Simulation summary

According to HSE06, Bi in place of Ge at the interface of GaAs on Ge(110) (1.46×10¹⁴ per cm²) has an energy with respect to the main interfacial site when replacing Ge in the germanium interior of 0.02 eV, an energy difference ΔE (substitutional site in the 2nd Ge atomic plane minus main interfacial site) of 0.02 eV and a ΔE vs. main interface site (Ge site, atomic layer 1 of Ge) of 0.00 eV.
According to HSE06, Br_i at the Ge/Si₀.₂₅Ge₀.₇₅(001) heterointerface (1.59·10¹⁴ at./cm²) (remark: the alloy is an ordered stand-in) has an E_rel of an interstitial in the Si₀.₂₅Ge₀.₇₅ interior vs. the main interface site of 0.14 eV, an energy difference, interfacial interstitial minus principal interface site of 0.00 eV and an E(interstitial in Ge interior) − E(main interface site) of 1.72 eV.
According to HSE06, substitutional Al on the Ge site at the TiGe₂(010)/Ge(001) interface (1.24·10¹⁴ at./cm²) (remark: the contact is strongly strained; an idealized interface; the same calculation in r2SCAN failed its lab check) has an energy with respect to the main interfacial site when replacing Ge in the germanium interior of 0.68 eV, a site energy when replacing a host atom in the third germanium atomic layer, with the main interface site taken as zero of 0.30 eV, an energy difference ΔE (substitutional site in the 2nd Ge atomic plane minus main interfacial site) of 0.00 eV, a ΔE vs. main interface site (Ge site, atomic layer 1 of Ge) of -0.01 eV and an energy for Ge-site substitution in the TiGe₂ interior with respect to the main interfacial site of 0.07 eV.
At the HSE06 level, Ge-for-Ga substitution at the Pt/GaN interface, Pt(001) on GaN(0001) (1.42·10¹⁴ at./cm²) (remark: a lone dopant may differ; an idealized interface; the same calculation in r2SCAN failed its lab check on Si and Ge) shows an energy for Ga-site substitution in the GaN interior with respect to the main interfacial site of 1.82 eV, an E(Ga site, GaN atomic layer 3) − E(main interface site) of 0.38 eV and a relative energy E_rel at the gallium site in the 1st atomic plane of GaN (main interface site taken as zero) of 0.00 eV.
At the HSE06 level, the Te-on-As or Te-on-P substitutional defect at the interface of In₀.₅Al₀.₅As on (001) InP (1.43·10¹⁴ at./cm²) shows an energy for P-site substitution in the InP interior with respect to the main interfacial site of 0.01 eV, an E(P site, 4th atomic layer of InP) − E(main interface site) of 0.00 eV, an energy at the P site in the second atomic layer of InP relative to the main interface site of 0.00 eV and an energy for As-site substitution in the In₀.₅Al₀.₅As interior with respect to the main interfacial site of 0.08 eV.
At the r2SCAN level, tin replacing silicon at the interface between type-A NiSi₂(111) and Si(111) (1.95·10¹⁴ at./cm²) (remark: an idealized interface; this method failed its lab check) shows an energy for Si-site substitution in the NiSi₂ interior with respect to the main interfacial site of 0.74 eV.
At the r2SCAN level, tellurium replacing silicon at the interface of C54 TiSi₂(311) on Si(111) (1.3·10¹⁴ at./cm²) (remark: the contact is strongly strained; an idealized interface; this method failed its lab check) shows an energy with respect to the main interfacial site when replacing Si in the silicon interior of 1.79 eV, a site energy when replacing a host atom in the third silicon atomic layer, with the main interface site taken as zero of 0.57 eV, an energy difference ΔE (substitutional site in the 2nd Si atomic plane minus main interfacial site) of 0.00 eV, a ΔE vs. main interface site (Si site, atomic layer 1 of Si) of 0.48 eV, a ΔE of X_Si in the first C54-TiSi₂ atomic layer vs. the main interface site of 0.23 eV and a site energy of the impurity at a bulk Si lattice site in C54-phase TiSi₂ with respect to the main interface site of 0.64 eV.
According to r2SCAN, boron replacing silicon at the interface between TiN(001) and Si(001) (1.35·10¹⁴ at./cm²) (remark: an idealized interface; this method failed its lab check) has an energy with respect to the main interfacial site when replacing Si in the silicon interior of 0.58 eV, a substitutional impurity energy in the seventh atomic plane of silicon, referenced to the principal interface site of 0.50 eV, a site energy when replacing a host atom in the third silicon atomic layer, with the main interface site taken as zero of 0.19 eV, an energy difference ΔE (substitutional site in the 2nd Si atomic plane minus main interfacial site) of 0.00 eV and a ΔE vs. main interface site (Si site, atomic layer 1 of Si) of 0.15 eV.
At the HSE06 level, Zn substituting for Ge or Si at the Si₀.₅Ge₀.₅/Si(001) heterointerface (1.69·10¹⁴ at./cm²) (remark: the alloy is an ordered stand-in) shows an energy with respect to the main interfacial site when replacing Si in the silicon interior of 0.52 eV, an energy at the Ge site in the second atomic layer of Si₀.₅Ge₀.₅ relative to the main interface site of 0.15 eV, an energy at the Si site in the second atomic layer of Si₀.₅Ge₀.₅ relative to the main interface site of 0.00 eV and an energy for Si-site substitution in the Si₀.₅Ge₀.₅ interior with respect to the main interfacial site of -0.07 eV.
According to HSE06, aluminum replacing silicon at the interface of C54 TiSi₂(111) on Si(001) (1.12·10¹⁴ at./cm²) (remark: an idealized interface; the same calculation in r2SCAN failed its lab check) has an energy with respect to the main interfacial site when replacing Si in the silicon interior of 1.50 eV, a site energy when replacing a host atom in the third silicon atomic layer, with the main interface site taken as zero of 0.62 eV, a ΔE vs. main interface site (Si site, atomic layer 1 of Si) of 0.00 eV, a substitutional impurity energy on the Ti site in the second atomic layer of C54-TiSi₂, relative to the main interface site of -0.22 eV and a site energy of the impurity at a bulk Si lattice site in C54-phase TiSi₂ with respect to the main interface site of 0.77 eV.
According to r2SCAN, sulfur replacing silicon at the interface between PtSi(001) and Si(001) (0.84·10¹⁴ at./cm²) (remark: another sort of site lies lower; an idealized interface; this method failed its lab check) has an energy for Si-site substitution in the PtSi interior with respect to the main interfacial site of 2.56 eV and an energy for Pt-site substitution in the PtSi interior with respect to the main interfacial site of 2.47 eV.
At the r2SCAN level, Sb_As at the Al₀.₅Ga₀.₅As/GaAs(001) interface (1.56·10¹⁴ at./cm²) shows an energy for As-site substitution in the GaAs interior with respect to the main interfacial site of 0.00 eV, a relative energy ΔE (substituting for As in GaAs atomic layer 7, main interface site = 0) of 0.00 eV, an E(As site, GaAs atomic layer 3) − E(main interface site) of 0.00 eV, a relative energy E_rel at the arsenic site in the 1st atomic plane of GaAs (main interface site taken as zero) of 0.08 eV, an energy at the As site in the second atomic layer of Al₀.₅Ga₀.₅As relative to the main interface site of 0.15 eV and an energy for As-site substitution in the Al₀.₅Ga₀.₅As interior with respect to the main interfacial site of 0.15 eV.
According to r2SCAN, In in place of Ge or Si at the interface of Ge on Si(001) (1.69×10¹⁴ per cm²) has an energy difference ΔE (substitutional site in the 2nd Ge atomic plane minus main interfacial site) of 0.00 eV and an energy with respect to the main interfacial site when replacing Ge in the germanium interior of -0.08 eV.
According to r2SCAN, Ga in place of Si at the interface of SiO2 on Si(111), graded model (1.95×10¹⁴ per cm²) (remark: energies inside the insulator are largely the cost of charging the slab; an idealized interface; this method failed its lab check) has an energy with respect to the main interfacial site when replacing Si in the silicon interior of 0.05 eV, an energy change on moving the solute from the main interface site to a substitutional site in the 6th Si atomic layer of 0.04 eV, a site energy when replacing a host atom in the third silicon atomic layer, with the main interface site taken as zero of 0.00 eV, a ΔE vs. main interface site (Si site, atomic layer 1 of Si) of 0.38 eV, an energy difference ΔE (substitutional site in the 2nd Si atomic plane minus main interfacial site) of 0.15 eV and an energy for Si-site substitution in the SiO₂ interior with respect to the main interfacial site of 4.62 eV.
At the r2SCAN level, As substituting for Ge or Si at the Si₀.₅Ge₀.₅/Si(111) heterointerface (1.95·10¹⁴ at./cm²) (remark: the alloy is an ordered stand-in) shows an energy with respect to the main interfacial site when replacing Si in the silicon interior of -0.01 eV, an energy change on moving the solute from the main interface site to a substitutional site in the 6th Si atomic layer of 0.00 eV, a site energy when replacing a host atom in the third silicon atomic layer, with the main interface site taken as zero of 0.00 eV, an energy difference ΔE (substitutional site in the 2nd Si atomic plane minus main interfacial site) of 0.02 eV, a ΔE vs. main interface site (Si site, atomic layer 1 of Si) of 0.04 eV and an energy for Si-site substitution in the Si₀.₅Ge₀.₅ interior with respect to the main interfacial site of 0.15 eV.
At the r2SCAN level, Si dopant on the interfacial In site of the TiN(001)/InP(001) contact (1.43·10¹⁴ at./cm²) (remark: an idealized interface; this method failed its lab check on Si and Ge) shows a ΔE (replacing In in InP atomic layer 6, with respect to the main interface site) of 0.50 eV, an E(In site, 4th atomic layer of InP) − E(main interface site) of 0.00 eV and an energy at the In site in the second atomic layer of InP relative to the main interface site of 0.27 eV.
At the r2SCAN level, Zn in place of Ga at the interface of InAs on GaSb(001) (1.33×10¹⁴ per cm²) shows an energy for Ga-site substitution in the GaSb interior with respect to the main interfacial site of 0.04 eV, an energy change on moving the impurity from the main interface site to the gallium site in the eighth atomic layer of GaSb of 0.04 eV, an E(Ga site, 4th atomic layer of GaSb) − E(main interface site) of 0.03 eV and an energy at the Ga site in the second atomic layer of GaSb relative to the main interface site of 0.00 eV.
According to r2SCAN, F as an interstitial at the interface of GaAs on Ge(110) (1.46×10¹⁴ per cm²) has an E(interstitial in Ge interior) − E(main interface site) of 0.31 eV, an energy difference, interfacial interstitial minus principal interface site of 0.00 eV and an E_rel of an interstitial in the GaAs interior vs. the main interface site of 0.12 eV.
At the r2SCAN level, nitrogen replacing silicon at the interface of C54 TiSi₂(111) on Si(001) (1.12·10¹⁴ at./cm²) (remark: another sort of site lies lower; an idealized interface; this method failed its lab check) shows a ΔE vs. main interface site (Si site, atomic layer 1 of Si) of 0.00 eV, a ΔE of X_Si in the first C54-TiSi₂ atomic layer vs. the main interface site of 0.46 eV, a relative energy of the interstitial in the interior of C54-TiSi₂ (main interface site = 0) of 2.14 eV and a site energy of the impurity at a bulk Si lattice site in C54-phase TiSi₂ with respect to the main interface site of 2.95 eV.
According to r2SCAN, fluorine interstitial at the NiSi(101)/Si(111) interface (1.95·10¹⁴ at./cm²) (remark: another sort of site lies lower; a lone dopant may differ; an idealized interface; this method failed its lab check) has an E(interstitial in Si interior) − E(main interface site) of 1.86 eV, an energy difference, interfacial interstitial minus principal interface site of 0.00 eV, a relative energy E_rel at the silicon site in the 1st atomic plane of NiSi (main interface site taken as zero) of -0.25 eV, an E_rel of an interstitial in the NiSi interior vs. the main interface site of 3.43 eV, an energy for Si-site substitution in the NiSi interior with respect to the main interfacial site of 3.12 eV and an energy for Ni-site substitution in the NiSi interior with respect to the main interfacial site of 3.15 eV.
According to HSE06, Bi in place of P at the interface of In0.5Al0.5P on In0.5Ga0.5P(001) (1.55×10¹⁴ per cm²) has an energy for P-site substitution in the In₀.₅Ga₀.₅P interior with respect to the main interfacial site of 0.00 eV, an E(P site, In₀.₅Ga₀.₅P atomic layer 3) − E(main interface site) of 0.00 eV, a relative energy E_rel at the phosphorus site in the 1st atomic plane of In₀.₅Ga₀.₅P (main interface site taken as zero) of 0.10 eV and an energy for P-site substitution in the In₀.₅Al₀.₅P interior with respect to the main interfacial site of 0.19 eV.
At the r2SCAN level, substitutional Sb on the Si site at the NiSi(100)/Si(111) interface (1.3·10¹⁴ at./cm²) (remark: the contact is strongly strained; an idealized interface; this method failed its lab check) shows an energy with respect to the main interfacial site when replacing Si in the silicon interior of 0.58 eV, an energy change on moving the solute from the main interface site to a substitutional site in the 6th Si atomic layer of 0.41 eV, a site energy when replacing a host atom in the third silicon atomic layer, with the main interface site taken as zero of 0.15 eV, an energy difference ΔE (substitutional site in the 2nd Si atomic plane minus main interfacial site) of 0.15 eV, a ΔE vs. main interface site (Si site, atomic layer 1 of Si) of 0.00 eV and an energy for Si-site substitution in the NiSi interior with respect to the main interfacial site of 0.86 eV.
At the HSE06 level, selenium replacing silicon at the interface of C54 TiSi₂(311) on Si(111) (1.3·10¹⁴ at./cm²) (remark: the contact is strongly strained; an idealized interface; the same calculation in r2SCAN failed its lab check) shows an energy with respect to the main interfacial site when replacing Si in the silicon interior of 2.16 eV, a site energy when replacing a host atom in the third silicon atomic layer, with the main interface site taken as zero of 1.14 eV, a ΔE of X_Si in the first C54-TiSi₂ atomic layer vs. the main interface site of 0.00 eV and a site energy of the impurity at a bulk Si lattice site in C54-phase TiSi₂ with respect to the main interface site of 0.62 eV.
At the HSE06 level, the Si₀.₅Ge₀.₅/Ge(001) heterojunction with Cl incorporated interstitially at the interface (1.55·10¹⁴ at./cm²) (remark: the alloy is an ordered stand-in) shows an E(interstitial in Ge interior) − E(main interface site) of 0.21 eV, an energy difference, interfacial interstitial minus principal interface site of 0.00 eV and an E_rel of an interstitial in the Si₀.₅Ge₀.₅ interior vs. the main interface site of -0.01 eV.
According to HSE06, P in place of Si at the interface of NiSi2(111) on Si(111), type A (1.95×10¹⁴ per cm²) (remark: a lone dopant may differ; an idealized interface; the same calculation in r2SCAN failed its lab check) has an energy with respect to the main interfacial site when replacing Si in the silicon interior of 0.56 eV, a site energy when replacing a host atom in the third silicon atomic layer, with the main interface site taken as zero of 0.33 eV, an energy difference ΔE (substitutional site in the 2nd Si atomic plane minus main interfacial site) of 0.04 eV, a ΔE vs. main interface site (Si site, atomic layer 1 of Si) of 0.00 eV and an energy for Si-site substitution in the NiSi₂ interior with respect to the main interfacial site of 0.78 eV.
According to HSE06, Pt in place of Ti at the interface of TiSi(101) on Si(001) (1.69×10¹⁴ per cm²) (remark: another sort of site lies lower; a lone dopant may differ; an idealized interface; the same calculation in r2SCAN failed its lab check) has a ΔE vs. main interface site (Si site, atomic layer 1 of Si) of -1.61 eV, an energy at the Ti site in the second atomic layer of TiSi relative to the main interface site of 0.00 eV, an E(Ti site, TiSi atomic layer 3) − E(main interface site) of 0.09 eV and an energy for Ti-site substitution in the TiSi interior with respect to the main interfacial site of 0.04 eV.
At the r2SCAN level, Zr-for-Ti substitution at the TiSi/Si interface, TiSi(111) ∥ Si(001) (1.12·10¹⁴ at./cm²) (remark: an idealized interface; this method failed its lab check) shows an E(interstitial in Si interior) − E(main interface site) of 4.30 eV, an energy at the Ti site in the second atomic layer of TiSi relative to the main interface site of 0.00 eV, an E(Ti site, TiSi atomic layer 3) − E(main interface site) of 0.37 eV and an energy for Ti-site substitution in the TiSi interior with respect to the main interfacial site of 0.42 eV.
At the r2SCAN level, As_Ge at the GeO₂/Ge(111) heterointerface (1.79·10¹⁴ at./cm²) (remark: a nearly equal site gives another shift; energies inside the oxide are probably several eV too high; an idealized interface; this method failed its lab check) shows an energy for O-site substitution in the GeO₂ interior with respect to the main interfacial site of 0.45 eV and an energy for Ge-site substitution in the GeO₂ interior with respect to the main interfacial site of 2.16 eV.
At the r2SCAN level, Te substituting for Ge or Si at the Si₀.₅Ge₀.₅/Si(111) heterointerface (1.95·10¹⁴ at./cm²) (remark: the alloy is an ordered stand-in) shows an energy for Si-site substitution in the Si₀.₅Ge₀.₅ interior with respect to the main interfacial site of 0.23 eV.
According to r2SCAN, Al in place of Ge or Si at the interface of Si0.75Ge0.25 on Si(001) (1.69×10¹⁴ per cm²) (remark: the alloy is an ordered stand-in) has an energy at the Ge site in the second atomic layer of Si₀.₇₅Ge₀.₂₅ relative to the main interface site of 0.05 eV, an energy at the Si site in the second atomic layer of Si₀.₇₅Ge₀.₂₅ relative to the main interface site of 0.00 eV and an energy for Si-site substitution in the Si₀.₇₅Ge₀.₂₅ interior with respect to the main interfacial site of -0.04 eV.
At the r2SCAN level, sulfur replacing germanium at the interface between NiGe(001) and Ge(001) (1.03·10¹⁴ at./cm²) (remark: the contact is strongly strained; an idealized interface; this method failed its lab check) shows an energy at the Ge site in the second atomic layer of NiGe relative to the main interface site of 0.00 eV and an energy for Ge-site substitution in the NiGe interior with respect to the main interfacial site of 0.90 eV.
According to r2SCAN, selenium replacing silicon at the interface between NiSi(001) and Si(001) (1.12·10¹⁴ at./cm²) (remark: a nearly equal site gives another shift; the contact is strongly strained; an idealized interface; this method failed its lab check) has an energy with respect to the main interfacial site when replacing Si in the silicon interior of 1.94 eV, a substitutional impurity energy in the seventh atomic plane of silicon, referenced to the principal interface site of 1.80 eV, a site energy when replacing a host atom in the third silicon atomic layer, with the main interface site taken as zero of 0.36 eV, an energy difference ΔE (substitutional site in the 2nd Si atomic plane minus main interfacial site) of 0.02 eV, a ΔE vs. main interface site (Si site, atomic layer 1 of Si) of 0.00 eV and an energy for Si-site substitution in the NiSi interior with respect to the main interfacial site of 1.84 eV.